| formula | space group | case | method | remark | result |
|---|---|---|---|---|---|
| amorphous In-Ga-Zn-O (In:Ga:Zn = 10:1:1) | - | O atom (bonded to 3 In; to 4 In without the defect; 1.83 Å from the defect) at an O vacancy holding one H (charge -1; as H on metal; the missing O was bonded to 4 In; nearest metals In at 2.2 Å, In at 2.2 Å, In at 2.2 Å, In at 2.3 Å and In at 3.6 Å) | HSE06 on r²SCAN geometries | such values missed their lab check; a learned potential made the glass; it may ionize in a larger cell; metals trap two of the electrons, and in HSE06 such forms are almost never as stable as charge +1; the sign means little, as η is near 1 | quadrupole coupling C_Q of ¹⁷O -2.81 MHz |
| H-covered GaN(0001)-2×2 with N adatoms | - | neutral Ca atom on Ga's site, 1.05 nm² cell | rev-vdW-DF2//r²SCAN+rVV10 | r2SCAN+rVV10 missed its lab check; the polar slab has an unscreened field | segregation energy from the fifth atomic layer to the top atomic layer (a site that bears an adatom) (negative if favourable) -1.92 eV; segregation energy from the fifth atomic layer to the third atomic layer (negative if favourable) -1.55 eV |
| CaSi₂ | No. 166 | Si on Ca's site paired with one Ca vacancy | GGA-PBEsol | the same calculation in r2SCAN missed its lab check on diffusion in compounds | effective formation energy (stoichiometric crystal at 300 °C) 2.15 eV |
| rock-salt MgO with 8 Be for Mg in 16 formula units | - | one quasi-random cell, stress-free, space group P1 | r²SCAN+rVV10 | not checked against measurements; the rock-salt cell is probably only metastable | share of O in the valence band edge 0.97; share of O in the conduction band edge 0.53; share of Be in the conduction band edge 0.26; share of Mg in the conduction band edge 0.21 |
| clean ruthenium (0001) surface | - | reaction HfCp(NMe2)3 → Hf(C5H5)(NMe2)2* + NMe2* (HfCp(NMe2)3 = (cyclopentadienyl)tris(dimethylamido)hafnium) at a full inhibitor layer of butylphosphonic acid (bound by BuPO3H2 → PC4H10O3* + ½ H2; 5.7 per nm²), less one molecule per cell,, lateral cell area 1.57 nm², under 10 Pa of gas | transition-state theory on r²SCAN+rVV10 | not checked against measurements; a surface atom is drawn up, over an unknown barrier; from a constrained structure, not a true saddle; its electronic state is in doubt; the final products' energy is unknown; the reference layer relaxed to a lower form; with estimated vibrations | log10 of the net rate per site in s⁻¹, ignoring competing reactions (150 °C) -89.2; log10 of the net rate per site in s⁻¹, ignoring competing reactions (250 °C) -73.5; log10 of the net rate per site in s⁻¹, ignoring competing reactions (350 °C) -62.8 |
| methylated silica glass (SiCOH) with three Si atoms for every two methyl groups (simulation cell Si₂₇C₁₈O₄₅H₅₄) | - | reaction Si-CH3 + HBr → Si-Br + CH4 of one molecule with one Si-CH3 bond, in the product state for a single 1.83 Å bond selected for its low transition-state energy, attacked Si coordinated by 3 O and 1 C, leaving C by 3 H and 1 Si at 110°, 110° and 113° to that bond | r²SCAN+rVV10 | the glass is a bond-switching model | Bader charge of the attacked Si 3.16 e; Bader charge of the molecule's Br -0.70 e |
| clean tungsten (110) surface | - | trichloro(cyclopentadienyl)hafnium adsorbed on a full inhibitor layer of acetic acid (bound by AcOH → C2H3O2* + ½ H2; 7.4 per nm²), less one molecule per cell,, lateral cell area 1.48 nm², under 10 Pa of gas | transition-state theory on optB88-vdW//r²SCAN+rVV10 | not checked against measurements; a better pose may have been missed; with estimated vibrations | log10 of the equilibrium fractional coverage by the intact molecule, ignoring reactions (250 °C) -9.6 |
| amorphous HfO2 with 6.7 OH per nm² | - | surface Hf atom (bonded to 7 O; 2.6 Å below the adsorbate-free surface's top heavy atom) beside intact adsorbed HfCp(NMe2)3, coverage 0.84 per nm² | PBEsol ΔSCF on r²SCAN+rVV10 geometries | its lab check passed, but had no case like this; one small patch, and a learned potential made the glass; at best metastable, as a reacted form is lower; a bond of the surface opens; less sure for a transition metal in a compound | core-level Hf 4f7/2 binding-energy shift (relative to the substrate's own line) 0.48 eV |